Computed values

1. rutile TiO2 (P42/mnm), Tc on the Ti site, charge -2, spin 3/2, about Cs symmetry, nucleus: Ti with 6 O at 2.00 to 2.03 Å, 3.58 Å from the atom with the most spin: HSE (remark: hardly checked against measurements for such a metal; this charge is never the stable one; the orbital term is left out, and may be large) axial ⁴⁷Ti hyperfine coupling b (A∥ = a + 2b) 4.45 MHz